Calculated properties

| crystal | space group | case | method | remark | result |
|---|---|---|---|---|---|
| sapphire (Al2O3) | - | Mn interstitial (Mn(i)) | r2SCAN with HSE06 band edges | a lower state may be missing; such peaks were too low in GaN | PL peak position for radiative hole capture by the +1 charge state 3.61 eV |
| otherwise clean Si(001)-2×1 with one P atom substituted at the nearest equivalent top-layer site that is not bonded to the site | - | reaction SiH2* → SiH* + H* (decomposition of an adsorbed fragment; the group's H moves to a surface Si atom that is bonded to its site) bridging neighbouring atoms of two dimers in one row (Si and Si), 2.36 nm² cell | HSE06-D3(BJ)//r2SCAN+rVV10 | not checked against measurements | best-site reaction energy to the product, among the sites sampled -0.34 eV |
| the Σ33 (554)[1-10] symmetric tilt grain boundary in bcc Mo | - | - | RPBE | not checked against measurements | separation energy 3.77 J/m2 |
| gas-phase reaction AlMe2(NEt2) → AlMe2 + NEt2 | - | - | PBE0-D3(BJ) | not checked against measurements | bond dissociation enthalpy, ΔH_298 369.5 kJ/mol; entropy of reaction at 298 K and 1 bar 185 J/(mol K) |
| IrSi | Pnma | isolated [100] wire in vacuum, 0.95 nm in diameter,, 28 atoms per repeat, as Ir14Si14, 300 K, current along the wire | r2SCAN meta-GGA | not checked against measurements | ballistic Landauer conductance 2.20 G₀; Sharvin conductance per unit cross section GSh/A 0.238 ×10¹⁵ S/m²; specific ballistic conductance (G/A) divided by its bulk value 1.26; CRTA conductivity divided by the bulk value at identical τ 0.955 |
| 4H-SiC | - | Cr replacing Si (CrSi), on the quasi-cubic site of Si, net spin 3 μB at charge -1 and 4 μB at charge -2 | HISS | such barriers missed their lab check, and real ones can be far lower | classical barrier to electron trapping by the defect in charge state -1, from configuration-coordinate curves 0.00 eV; Marcus electron-capture barrier, q = -1 0.00 eV |
| amorphous oxide with a metal composition of In:Ga:Zn = 1:3:6 | - | Ga atom (neighbours O at 1.83, 1.85 and 1.90 Å; H at 1.57 Å; nearest metal Zn at 3.05 Å; 1.57 Å from the defect) at an O vacancy holding two H (charge +2; as one H on metal and a hydroxyl; the missing O was bonded to 1 In, 1 Ga and 1 Zn; nearest metals Ga at 2.1 Å, Zn at 2.5 Å, In at 2.7 Å, Zn at 3.3 Å and Ga at 3.5 Å) | r2SCAN meta-GGA | such values missed their lab check; a learned potential made the glass | ⁷¹Ga quadrupole coupling constant (C_Q) 20.5 MHz; electric field gradient asymmetry parameter 0.88 |
| peroxide defect formed by hole self-trapping (charge state +2) in low-density a-InGaZnO4 (4.75 g/cm³) | - | on atoms within a few Å of an O site at the top of the valence band, originally bonded to Zn at 1.92 Å, Zn at 1.94 Å, In at 2.12 Å, Fermi level at the conduction band minimum, against the perfect film | HSE06 (relaxed in HSE06) | a learned potential made the glass; not checked against measurements, and a related check on crystals missed; one site in one model; includes a lasting rearrangement of the glass | energy of formation for charge state +2 3.65 eV |
| gas-phase reaction WO2(OiPr)2 → WO2H(OiPr) + Me2CO | - | - | r2SCAN-D4//PBE0-D3(BJ) | not checked against measurements | reaction enthalpy at 298 K 175.9 kJ/mol |
| zinc blende InAs | F-43m | Ge replacing As (GeAs) | r2SCAN+rVV10 | - | unpaired electron count at charge 0 1; unpaired electron count at charge -1 0.0; local magnetic moment on the Ge atom in charge state 0, within its PAW sphere 0.08 μ_B |
| acetylacetone (enol) adsorbed on hydroxylated monoclinic HfO2(001), with 7.6 bridging OH per nm² | - | coverage 0.95 per nm², intact | HSE06-D3//r2SCAN+rVV10 | not checked against measurements; at best metastable, as a reacted form is lower in r2SCAN+rVV10 | ΔE_ads (negative means binding) -1.19 eV |
| polar orthorhombic (Pca21) HfO2 with Al on 12.5% of the cation sites and compensating vacancies on 3.12% of the O sites, with the dopants filling adjacent cation planes in turn, normal to the polar phase's b axis | - | stress-free, Hf28Al4O62 cell | HSE06 hybrid DFT | - | mean strain-clamped static permittivity, electronic plus ionic 22.6; static k value along the long a-axis at fixed strain 20.7; b-axis static k value at fixed strain 20.4; static dielectric constant along the polar c axis at fixed strain 26.6 |
| an O vacancy near the interface of SiO2 on Si(001) (model 3) | - | 0.3 Å into the Si from interface 1, at a site bonded to 2 Si, Fermi level at the VBM of Si, against O2 molecules | HISS | one site in one model; not checked against measurements | formation energy for a defect charge of 0 5.38 eV |
| La_Mo defect in an MIM stack of amorphous SiO2 between Mo(110) electrodes with an excess of 1.8 O/nm² | - | 1.6 Å from the electrode's outer plane at interface 1, at a site bonded to 6 Mo + 2 O, 8.9×10¹³ per cm² | LAK | one site in one model; the defect moves or rebonds away from this site; includes a wider rearrangement of the stack; not checked against measurements | formation energy at the electrode's Fermi level (against double hcp La and bcc Mo) -1.90 eV |
| transfer of one hydrogen atom from adsorbed Mo(NH3)Cl3 to the Mo/N-terminated β-Mo2N(001) surface to leave adsorbed Mo(NH2)Cl3 | - | - | RPBE//rev-vdW-DF2 | - | transition-state energy relative to the adsorbed reactant 1.07 eV |
| anatase TiO2 with 1 Be for Ti and 2 F for O in 8 formula units | - | lowest arrangement found, stress-free, space group P1, the ideal anatase cell's axes a ≤ b | r2SCAN+rVV10 | not checked against measurements; includes local shifts around the defects | avg. Ti polar shift ∥ a 0.009 angstrom; mean Ti polar displacement ⟨ub⟩ 0.012 angstrom; mean Ti polar displacement along the c axis 0.073 angstrom |
| clean (110) facet of W | - | reaction [C2H5S]* + MoCl5 → Cl* + [C2H5S]MoCl4 at a full inhibitor layer of ethanethiol (bound by EtSH → C2H5S* + ½ H2; 6.1 per nm²), 1.48 nm² cell, gas at 10 Pa | transition-state theory on rev-vdW-DF2//r2SCAN+rVV10 | not checked against measurements; each molecule is taken to wait as the bound ion; the adsorbed precursor is ionized, so this holds only at about one per cell; with estimated vibrations | log10 of the net rate per site in s⁻¹ at 250 °C, ignoring competing reactions -10.5; log10 of the net rate per site in s⁻¹ at 400 °C, ignoring competing reactions -8.5; log10 of the net rate per site in s⁻¹ at 550 °C, ignoring competing reactions -7.2 |
| a free-standing (011) film of 8 cation layers cut from polar orthorhombic (Pca21) Hf0.5Zr0.5O2 | - | polar axis c, Hf and Zr in alternate planes, with 3 HF taken up on each face per 37 Å² cell | r2SCAN+rVV10 | the same calculation in HSE06 missed its lab check; sensitive to the arrangement of H; the k-mesh can miss a band edge | ionization energy (IE) from the bulk VBM at the face with positive polarization charge 6.86 eV; ionisation energy I from bulk Ev at the surface with negative bound charge 8.45 eV |
| Ruddlesden-Popper phase Ca2SnO4 | - | stress-free, space group Pbca, the ideal Ruddlesden-Popper cell's axes a ≤ b, single domain at 0 K and fixed strain | DFT-LDA | not checked against measurements | effective k value along b over ±1 MV/cm 13.2; P_ind along b at 1 MV/cm 1.08 μC/cm2; volumetric capacitive energy density at 1 MV cm⁻¹ along b 0.54 J/cm³ |
| CHCC adsorbed on the Ni/Si-terminated NiSi(111) surface | - | - | rev-vdW-DF2 | this method missed its lab check | formation energy w.r.t. CH4(g) + H2(g) 4.05 eV |
| bare RuAl(110) | - | surface Al atom (bonded to 6 Ru and 3 Al, and to C and S of the adsorbate; 0.2 Å below the adsorbate-free surface's top heavy atom) beside reacted thiophene (rearranged), coverage 1.00 per nm² | PBEsol ΔSCF on r2SCAN+rVV10 geometries | its lab check passed, but had no case like this; other products may be lower | aluminum 2p3/2 core-electron binding energy shift (ΔCEBE) from the same level in the substrate 0.51 eV |
| uncovered (0001) face of ruthenium | - | C atom (bonded to 3 H and C) of intact adsorbed HexSH, coverage 0.99 per nm² | r2SCAN ΔSCF on r2SCAN+rVV10 geometries | its lab check passed, but had no case like this; at best metastable, as a reacted form is lower | C 1s XPS peak position on a Fermi-referenced binding-energy scale calibrated with one measured line 284.39 eV |
| (001)-oriented SrTiO3/BaZrO3 perovskite superlattice | - | 1 and 1 cation planes in turn, stress-free, space group Pc, pseudocubic axes a ≤ b | PBEsol on r2SCAN+rVV10 geometries | this method missed its lab check | electronic contribution to the permittivity along a 5.12; ε∞ along b 5.12; c-axis electronic dielectric constant 5.37 |
| ionizing electron–molecule collision e + Au(OH) → OH + Au⁺ + 2e in the gas phase | - | - | PBE0-D3(BJ)//ωB97X-D3(BJ) | not checked against measurements | thermodynamic energy threshold E_thr at 0 K 11.52 eV |
| one O atom on free-standing monolayer h-BN with a single B vacancy | - | - | HSE06-D3(BJ) on r2SCAN+rVV10 geometries | barely checked against measurements | binding energy Eb at the lowest-energy site (with respect to the isolated atom, positive for binding) 5.16 eV; energy relative to ½ O2 (at its deepest site) -2.48 eV; energy relative to an adatom on the pristine sheet (at its deepest site) -3.76 eV |
| amorphous In-Ga-Zn oxide (In:Ga:Zn = 4:1:1) | - | O atom (bonded to 3 In and 1 Zn; 2.50 Å from the defect) at an O vacancy (charge 0; the missing O was bonded to 3 In and 1 Zn; nearest metals Zn at 1.9 Å, In at 2.0 Å, In at 2.1 Å, In at 2.3 Å and In at 3.7 Å) | HSE06 on r2SCAN geometries | such values missed their lab check; a learned potential made the glass; it may ionize in a larger cell | ¹⁷O QCC (C_Q) 4.78 MHz |
| CNC(CH2)NC* → CH2CNC* + CN* on Ni(111) | - | - | harmonic transition-state theory on r2SCAN+rVV10//rev-vdW-DF2 | the same calculation in rev-vdW-DF2 missed its lab check on barriers | decadic logarithm of the forward rate coefficient in s⁻¹ at 200 °C -0.8; decadic logarithm of the forward rate coefficient in s⁻¹ at 300 °C 1.6; decadic logarithm of the forward rate coefficient in s⁻¹ at 400 °C 3.3; log10 of the reverse rate constant in s⁻¹ at 300 °C, per site at unit coverages 4.4 |
| aqueous conversion of [Fe(C2H3N3)2(H2O)4]³⁺ (octahedral, sextet, ligand bound by 2 ring N, protonated at ring N ×2) to [Fe(C2H3N3)(C2H4N3)(OH)(H2O)3]³⁺ (octahedral, sextet, ligand bound by 2 ring N, protonated at ring N ×3) | - | balanced by liquid water; ligand, in any protonation state: 1,2,4-triazole | LC-ωPBE-D3(BJ)/SMD//B3LYP-D4 with no outer waters | not checked against measurements | standard Gibbs energy change at 25 °C -11.7 kJ/mol |
| In–O bond cleavage in InF2(H2O)-OIn(OH)2(H2O) (a cluster model of In2O3) by HF together with H3O⁺ in aqueous solution | - | 3 further explicit waters, etchant at 1 mol/L, its parts already together, a path on which the metal first binds the new group | ωB97M-V/SMD//B3LYP-D4 | this method missed its lab check; rough, as its top isn't a saddle; the metal has fewer neighbors than in many solids, so may react far more easily than its film; the metal may hold too few waters; ωB97M-V's barriers on metals are below measured ones; forms with a further bridge, which can be much lower, were left out | Gibbs energy of activation at 25 °C taken as the largest increase from the reactants or any preceding minimum 66.4 kJ/mol; log10 k (Eyring, per bond, k in s⁻¹, 25 °C, 1 M preassociated etchant) 1.2 |
| layered hexagonal (held flat) AlN with Ca on 4.17% of the cation sites and Ti on 4.17% of the cation sites | - | stress-free, one quasi-random Al44Ca2Ti2N48 cell | r2SCAN+rVV10 | not checked against measurements | energy difference from the wurtzite phase, E − E_wurtzite 195.1 meV per formula unit |
| amorphous ZrO2 layer between (001)-oriented TiN electrodes with an additional 5.2 oxygen atoms per square nanometre | - | O atom (bonded to 2 Ti at 1.90 to 2.03 Å and 1 Zr at 2.11 Å; 1.8 Å into the amorphous ZrO2 from the electrode's outer plane) in a stack | r2SCAN ΔSCF | atoms' shifts narrowly missed their lab check; one small model of the interface; the oxide's binding energies are probably too high | Fermi-level-referenced O 1s binding energy (calibrated with one measured line) 529.53 eV |
| Pd_W substitutional defect in amorphous WN | - | mean over sites | PBEsol on r2SCAN geometries | not checked against measurements; a learned potential made the glass; some hops differ from the host atom's; only 2 sites gave a value; sites were chosen for an easy hop of the host's atom | vacancy-mechanism activation energy referenced to W self-diffusion, ΔEm − Eb with Eb positive for attraction -1.06 eV |